{"formula": "rhombohedral Cd1 Pb1 S1 Te1", "sg": "R3m, #160", "xc": "OFR2", "remark": "doubtful: the gap is so narrow that the bands may be inverted", "harmonic mean of the directional hole effective masses [m_0]": 0.334}
{"formula": "rhombohedral tantalum diboride", "sg": "R-3m, #166", "xc": "PET-OMat-S (machine-learned potential)", "remark": "without LO-TO splitting", "highest optical phonon frequency at Γ [cm⁻¹]": 873}
{"formula": "NaAgMnTe2", "sg": "Cm", "xc": "N12-SX", "computed band-gap energy [eV]": 1.63}
{"formula": "PbAuF5", "sg": "P-1", "xc": "SevenNet-0 (machine-learned potential)", "remark": "doubtful: it relaxed to a cell whose proportions differ from the given one's by over 8%", "Voigt–Reuss–Hill shear modulus [GPa]": 8.23, "aggregate Young's modulus Y (VRH) [GPa]": 20.11, "isotropic Poisson ratio (VRH)": 0.222, "longitudinal wave velocity of the polycrystalline aggregate [km/s]": 2.113, "polycrystalline shear wave velocity [km/s]": 1.263, "Debye temperature derived from elastic moduli [K]": 146.4}
{"formula": "Zr4PbC2Se", "sg": "P-6m2", "xc": "DFT-PBEsol", "remark": "without LO-TO splitting", "highest optical phonon frequency at Γ [cm⁻¹]": 567}
{"formula": "monoclinic Au2 In2 Sc3 Zn2", "sg": "Cm, #8", "case": "on the lattice of Sc3Au2Al2Zn2", "xc": "SevenNet-0 (machine-learned potential)", "incompressibility [GPa]": 113}
{"formula": "hexagonal uranic oxide", "sg": "P6/mmm, #191", "xc": "PET-OMat-S (machine-learned potential)", "single-crystal elastic constant C44 [GPa]": 31.20, "isotropic Poisson ratio (VRH)": 0.426}
{"formula": "monoclinic Ni1 Se3 Sn1", "sg": "C2/m, #12", "xc": "hybrid DFT (HSE06)", "computed band-gap energy [eV]": 1.48}
{"formula": "hexagonal Hf1 P1 Ti1", "sg": "P-62m, #189", "case": "+1% uniaxial strain along [11-20]", "xc": "DFT-PBEsol", "remark": "doubtful: two programs disagree under PBEsol", "extinction coefficient at 589 nm": 3.530}
{"formula": "tetragonal Pd1 Sc5 Sn4", "sg": "P4/mmm, #123", "xc": "PET-OMAD-S (machine-learned potential)", "volume [Å3/atom]": 21.0}
{"formula": "monoclinic Fe9 Mn3 Ni1 Pd2", "sg": "Cm, #8", "case": "on the lattice of Mn3Fe9Co2Ni", "xc": "DFT-PBEsol", "remark": "doubtful", "DOS near E_F (about ±0.4 eV) [states/eV per atom]": 1.381, "spin polarization near E_F [%]": 3.33, "highest spin moment of any atom [μ_B]": 0.986}
{"formula": "tetragonal dizirconium silicide", "sg": "P4/nmm, #129", "xc": "PET-MAD-S 1.6 (machine-learned potential)", "Voigt–Reuss–Hill shear modulus [GPa]": 48.02, "aggregate Young's modulus Y (VRH) [GPa]": 125.7, "single-crystal elastic constant C11 [GPa]": 133.5, "single-crystal elastic constant C12 [GPa]": 103.2, "single-crystal elastic constant C13 [GPa]": 74.78, "single-crystal elastic constant C33 [GPa]": 226.6}